Simulation summary

trigonal SiC in P3m1 by r²SCAN → formation energy per atom -0.35 eV/atom; vs measured: SiC (β, F-43m): formation enthalpy = -65 kJ/mol (298.15 K)
In2SbBi in I-42d by DFT-LDA → formation energy per atom -0.05 eV/atom
tetragonal Sr2YLaIr in P4/mmm by r2SCAN-L → formation energy per atom -0.07 eV/atom
monoclinic GdSnO in C2/m by r²SCAN → formation energy per atom -2.19 eV/atom
GaAl2P2As in Imm2 by PET-OMat-S (machine-learned potential) → formation energy per atom -0.51 eV/atom
tetragonal Na2TlTaSe4 in I-42m by rev-vdW-DF2 → formation energy per atom -0.86 eV/atom
Mg2Rh in C2/c by DFT-LDA → formation energy per atom -0.33 eV/atom
La2PdCu3 in Pmm2 by WC (remark: doubtful: it includes the strain energy of another functional's geometry) → formation energy per atom -0.35 eV/atom
triclinic Nb4N4S3O in P1 by r2SCAN+D3(BJ)-ATM → formation energy per atom -1.17 eV/atom
cubic Ti6GaSb in Pm-3 by PET-OMat-S (machine-learned potential) → formation energy per atom -0.33 eV/atom
tetragonal LuRu2Ga2B in P4/mmm by DFT-LDA → formation energy per atom -0.54 eV/atom
LaAg3Ga in I4mm by r²SCAN → formation energy per atom -0.28 eV/atom
rhombohedral ordered IrPTe0.75S0.25 in R3 by r²SCAN → formation energy per atom -0.59 eV/atom
tetragonal Ni6GaAs in P4/mmm by N12 → formation energy per atom -0.40 eV/atom
monoclinic TiVMoTe6 in Cm by vdW-DF-C09 → formation energy per atom -0.39 eV/atom
monoclinic ordered Cs0.5Rb0.5HS in Pm by MACE-MPA-0 (machine-learned potential) → formation energy per atom -0.83 eV/atom
tetragonal Rb2SrSnTe4 in I-42m by PET-MAD-S 1.6 (machine-learned potential) → formation energy per atom -1.14 eV/atom
monoclinic Cd2GeO4 in C2/m by r2SCAN+rVV10 → formation energy per atom -1.47 eV/atom
monoclinic RbAg2AuS2 in C2/m by r²SCAN → formation energy per atom -0.54 eV/atom
monoclinic Sc6As2PS3 in C2/m by r2SCAN-L → formation energy per atom -1.82 eV/atom
tetragonal BaZrN2 in I-42d by r²SCAN → formation energy per atom -1.46 eV/atom
RbBrCl2 in R-3m by vdW-DF2 → formation energy per atom -1.32 eV/atom; vs measured: RbBrCl2 (phase not stated): formation enthalpy = -116.2 kcal/mol (298 K)
trigonal Ba3PbSn2O9 in P-3m1 by HSE → formation energy per atom -2.06 eV/atom
hexagonal Ta3WN4 in P-6m2 by r2SCAN-L → formation energy per atom -0.99 eV/atom
orthorhombic HfO2 in Pnma by HSE (remark: doubtful: it includes the strain energy of another functional's geometry) → formation energy per atom -3.73 eV/atom; vs measured: HfO2 (phase not stated): formation enthalpy = -271.5 kcal/mol, or -3.924 eV/atom (298 K)
tetragonal Sc2AuO2 in I4/mmm by OFR2 → formation energy per atom -2.61 eV/atom
trigonal CaBe2P2 in P-3m1 by PET-OMat-S (machine-learned potential) → formation energy per atom -0.75 eV/atom
cubic Co4Ti3Mn in Im-3m by GGA-PBEsol → formation energy per atom -0.34 eV/atom
SrInFeF6 in P3m1 by r2SCAN+rVV10 → formation energy per atom -2.96 eV/atom
tetragonal CuSc2InN in P4/mmm by DFT-LDA → formation energy per atom -0.94 eV/atom
rhombohedral CaSiF6 in R-3 by HSE (remark: doubtful: it includes the strain energy of another functional's geometry) → formation energy per atom -3.66 eV/atom; vs measured: CaSiF6 (tetragonal): formation enthalpy = -2824 kJ/mol (298.15 K)
orthorhombic ScIn2N3 in Cmc21 by r²SCAN → formation energy per atom -0.70 eV/atom